Calculated properties

## Bi5Ca8Te (No. 82)
r2SCAN+rVV10 results
mean atomic volume: 31.3 Å^3/atom

## (111) Al2Er surface (No. 227)
r2SCAN meta-GGA results
E_surf: 1.43 J/m2

## AgCs2TaTe4 (No. 70)
r2SCAN+rVV10 results
theoretical density: 5.48 g/cm³
energy relative to competing phases: -18 meV atom⁻¹
cohesive energy per atom: 3.66 eV per atom

## (211) AgAl8 surface (No. 139)
r2SCAN meta-GGA results
E_surf: 0.99 J/m2

## Ag2HgSe4Si (No. 1)
r2SCAN meta-GGA results
theoretical density: 6.20 g/cm³
cohesive energy per atom: 2.95 eV per atom

## AuSe2Sn3 (No. 164)
r2SCAN+rVV10 results
calculated band gap E_g: 0.00 eV

## Zr2IrZn (P21/m), (10-1) surface
the study of adsorption in BEEF-vdW (on RPBE's structures) results
standard deviation of the hydrogen adsorption energy over the BEEF-vdW ensemble: 0.08 eV

## apatite-type FO12Pb5V3
HSE06 hybrid DFT results
calculated band gap E_g: 4.05 eV

## ilmenite LiNbO3
r2SCAN meta-GGA results
ion-clamped dielectric constant (r²SCAN): 4.15
lab value: LiNbO3 (R3c): electronic permittivity 4.5 (single crystal, at 1060 nm, square of refractive index at 1.06 um)

## CdCu2S3SeSi (No. 8)
r2SCAN meta-GGA results
total magnetic moment per atom: 0.00 μ_B/atom

## O19Sr7W4 (No. 12)
the study of doping limits (r2SCAN, against HSE06's band edges) results
upper limit of the Fermi level under n-type doping, measured down from the CBM: 0.05 eV
p-type doping limit above the VBM: 1.70 eV

## CSnTi3 (No. 221), spin-unpolarized
r2SCAN meta-GGA results
E_form: -0.64 eV per atom